{"compound": "monoclinic hafnium dioxide", "system": "C substituting for O (C_O), 4-fold Hf-coordinated O site, mean distance 2.20 Å, total magnetic moment 1 μB for q = -1 and 0 μB for q = -2", "method": "r²SCAN", "remark": "one charge is never the lowest (negative U); the host also self-traps holes; from an extrapolated curve; such barriers missed their lab check, and real ones can be far lower", "hole capture barrier Eb (classical, CCD, initial charge state q = -2) [eV]": 0.61}
{"compound": "gaseous BHCl2⁻", "system": "doublet, anion of: dichloroborane", "method": "ωB97X-D3(BJ)", "vibrational zero-point energy [eV]": 0.355}